DFT results

1. amorphous form of InGaZnO$_{4}$, Ga atom (bonded to 4 O; 2.54 Å from the defect) at an O vacancy holding two H (charge +2; as one H on metal and a hydroxyl; the missing O was bonded to 3 In and 1 Ga; nearest metals In at 2.1 Å, In at 2.2 Å, Ga at 2.3 Å, In at 2.4 Å and Ga at 3.4 Å): LAK on r2SCAN geometries (remark: such values missed their lab check; a learned potential made the glass; the sign means little, as η is near 1) ⁷¹Ga NMR quadrupolar coupling parameter C_Q 20.8 MHz